Calculated properties

transition-state theory with Eckart tunneling on PBE0-D3(BJ)//ωB97X-D3(BJ) gives gas-phase abstraction from Sn(CH3)4 by atomic hydrogen to form Sn(CH2)(CH3)3 and H2 a decadic logarithm of the reaction rate constant in cm³ per molecule per second at 100 °C in the high-pressure limit of -13.6, a decadic logarithm of the reaction rate constant in cm³ per molecule per second at 200 °C in the high-pressure limit of -12.9, a decadic logarithm of the reaction rate constant in cm³ per molecule per second at 300 °C in the high-pressure limit of -12.3 and a decadic logarithm of the reaction rate constant in cm³ per molecule per second at 400 °C in the high-pressure limit of -11.9.
transition-state theory with Eckart tunneling on ωB97M-V//ωB97X-D3(BJ) (ωB97X-V for some structures) gives the gas-phase silylation MoBr4 + SiH2Cl2 → Mo(SiHCl2)Br3 + HBr (remark: not checked against measurements) a decadic logarithm of the reaction rate constant in cm³ per molecule per second at 100 °C in the high-pressure limit of -33.5, a decadic logarithm of the reaction rate constant in cm³ per molecule per second at 200 °C in the high-pressure limit of -29.4, a decadic logarithm of the reaction rate constant in cm³ per molecule per second at 300 °C in the high-pressure limit of -26.6 and a decadic logarithm of the reaction rate constant in cm³ per molecule per second at 400 °C in the high-pressure limit of -24.7.
transition-state theory with Eckart tunneling on PBE0-D3(BJ)//ωB97X-D3(BJ) predicts that the gas-phase protolysis RhCl3 + HN(CH3)2 → Rh(N(CH3)2)Cl2 + HCl (remark: the same calculation in ωB97M-V missed its lab check on rates; a ground state's spin is unsure; needs a change of spin, so may be far slower; overstated, as the saddle lies below the reactants; the pair may be trapped as a complex) has a singlet-channel log₁₀[k∞(100 °C)/(cm³ molecule⁻¹ s⁻¹)] of -9.5, a singlet-channel log₁₀[k∞(200 °C)/(cm³ molecule⁻¹ s⁻¹)] of -10.0, a singlet-channel log₁₀[k∞(300 °C)/(cm³ molecule⁻¹ s⁻¹)] of -10.6 and a singlet-channel log₁₀[k∞(400 °C)/(cm³ molecule⁻¹ s⁻¹)] of -11.0.
transition-state theory with Eckart tunneling on PBE0-D3(BJ)//ωB97X-D3(BJ) gives the gas-phase insertion SiH(CH3)3 + GeH2 → CH3Si(CH3)2GeH3 (remark: the same calculation in ωB97M-V missed its lab check on rates; a lower saddle may exist; overstated, as the saddle lies below the reactants; may be far slower at low pressure) a decadic logarithm of the reaction rate constant in cm³ per molecule per second at 100 °C in the high-pressure limit of -9.4, a decadic logarithm of the reaction rate constant in cm³ per molecule per second at 200 °C in the high-pressure limit of -9.4, a decadic logarithm of the reaction rate constant in cm³ per molecule per second at 300 °C in the high-pressure limit of -9.5 and a decadic logarithm of the reaction rate constant in cm³ per molecule per second at 400 °C in the high-pressure limit of -9.8.
transition-state theory with Eckart tunneling on r2SCAN-D4//ωB97X-D3(BJ) gives the gas-phase oxidative addition Ir(C2H4)Cp + CH4 → IrH(C2H4)(CH3)Cp (remark: the same calculation in ωB97M-V missed its lab check on rates; overstated, as the saddle lies below the reactants; may be far slower at low pressure) a decadic logarithm of the reaction rate constant in cm³ per molecule per second at 100 °C in the high-pressure limit of -9.6, a decadic logarithm of the reaction rate constant in cm³ per molecule per second at 200 °C in the high-pressure limit of -10.2, a decadic logarithm of the reaction rate constant in cm³ per molecule per second at 300 °C in the high-pressure limit of -10.6 and a decadic logarithm of the reaction rate constant in cm³ per molecule per second at 400 °C in the high-pressure limit of -10.9.
transition-state theory with Eckart tunneling on ωB97M-V//ωB97X-D3(BJ) predicts that the gas-phase reaction RuCp2 + SiCl(OSiH3)3 → RuCpCl + Si(OSiH3)3(cyclo[CHCHCHCHCH]) (second reactant: a molecular model of a chloride; surface modeled: silica) (remark: not checked against measurements) has a decadic logarithm of the reaction rate constant in cm³ per molecule per second at 100 °C in the high-pressure limit of -47.8, a decadic logarithm of the reaction rate constant in cm³ per molecule per second at 200 °C in the high-pressure limit of -41.1, a decadic logarithm of the reaction rate constant in cm³ per molecule per second at 300 °C in the high-pressure limit of -36.7 and a decadic logarithm of the reaction rate constant in cm³ per molecule per second at 400 °C in the high-pressure limit of -33.6.
transition-state theory with Eckart tunneling on PW6B95-D3(BJ)//ωB97X-D3(BJ) predicts that the insertion SiH(CH3)3(g) + SiHCl(g) → CH3SiH(CH3)SiHClCH3(g) (remark: the same calculation in ωB97M-V missed its lab check on rates; may be far slower at low pressure) has a decadic logarithm of the reaction rate constant in cm³ per molecule per second at 100 °C in the high-pressure limit of -23.3, a decadic logarithm of the reaction rate constant in cm³ per molecule per second at 200 °C in the high-pressure limit of -21.6, a decadic logarithm of the reaction rate constant in cm³ per molecule per second at 300 °C in the high-pressure limit of -20.4 and a decadic logarithm of the reaction rate constant in cm³ per molecule per second at 400 °C in the high-pressure limit of -19.5.
transition-state theory with Eckart tunneling on PBE0-D3(BJ)//ωB97X-D3(BJ) predicts that the gas-phase protolysis AlCl3 + CH3C(O)OH → Al(CH3C(O)O)Cl2 + HCl (remark: the same calculation in ωB97M-V missed its lab check on rates; overstated, as the saddle lies below the reactants) has a decadic logarithm of the reaction rate constant in cm³ per molecule per second at 100 °C in the high-pressure limit of -10.1, a decadic logarithm of the reaction rate constant in cm³ per molecule per second at 200 °C in the high-pressure limit of -10.9, a decadic logarithm of the reaction rate constant in cm³ per molecule per second at 300 °C in the high-pressure limit of -11.4 and a decadic logarithm of the reaction rate constant in cm³ per molecule per second at 400 °C in the high-pressure limit of -11.7.
transition-state theory with Eckart tunneling on ωB97M-V//ωB97X-D3(BJ) gives the gas-phase ligand exchange GeH2Cl2 + BH3 → GeH3Cl + BH2Cl (remark: not checked against measurements) a decadic logarithm of the reaction rate constant in cm³ per molecule per second at 100 °C in the high-pressure limit of -18.6, a decadic logarithm of the reaction rate constant in cm³ per molecule per second at 200 °C in the high-pressure limit of -17.4, a decadic logarithm of the reaction rate constant in cm³ per molecule per second at 300 °C in the high-pressure limit of -16.7 and a decadic logarithm of the reaction rate constant in cm³ per molecule per second at 400 °C in the high-pressure limit of -16.1.
transition-state theory with Eckart tunneling on ωB97M-V//ωB97X-D3(BJ) gives MoCl5 + CH3CH2OH → Mo(CH3CH2O)Cl4 + HCl (gas-phase protonolysis) (remark: this method missed its lab check on rates) a decadic logarithm of the reaction rate constant in cm³ per molecule per second at 100 °C in the high-pressure limit of -15.1, a decadic logarithm of the reaction rate constant in cm³ per molecule per second at 200 °C in the high-pressure limit of -15.1, a decadic logarithm of the reaction rate constant in cm³ per molecule per second at 300 °C in the high-pressure limit of -15.1 and a decadic logarithm of the reaction rate constant in cm³ per molecule per second at 400 °C in the high-pressure limit of -15.1.
transition-state theory with Eckart tunneling on r2SCAN-D4//ωB97X-D3(BJ) predicts that the gas-phase ligand exchange TaBr5 + Al(N(CH3)2)3 → Ta(N(CH3)2)Br4 + Al(N(CH3)2)2Br (remark: not checked against measurements; in ωB97M-V at 300 °C it's limited by collisions, so only an upper bound; overstated, as the saddle lies below the reactants) has a decadic logarithm of the reaction rate constant in cm³ per molecule per second at 100 °C in the high-pressure limit of -9.7, a decadic logarithm of the reaction rate constant in cm³ per molecule per second at 200 °C in the high-pressure limit of -9.7, a decadic logarithm of the reaction rate constant in cm³ per molecule per second at 300 °C in the high-pressure limit of -10.1 and a decadic logarithm of the reaction rate constant in cm³ per molecule per second at 400 °C in the high-pressure limit of -10.9.
transition-state theory with Eckart tunneling on PW6B95-D3(BJ)//ωB97X-D3(BJ) gives the gas-phase protolysis TaH3Cp2 + CH3C(O)OH → TaH3(CH3C(O)O)Cp + CpH (remark: the same calculation in ωB97M-V missed its lab check on rates; part of the path wasn't followed, so the barrier may be higher) a decadic logarithm of the reaction rate constant in cm³ per molecule per second at 100 °C in the high-pressure limit of -35.5, a decadic logarithm of the reaction rate constant in cm³ per molecule per second at 200 °C in the high-pressure limit of -31.2, a decadic logarithm of the reaction rate constant in cm³ per molecule per second at 300 °C in the high-pressure limit of -28.2 and a decadic logarithm of the reaction rate constant in cm³ per molecule per second at 400 °C in the high-pressure limit of -26.1.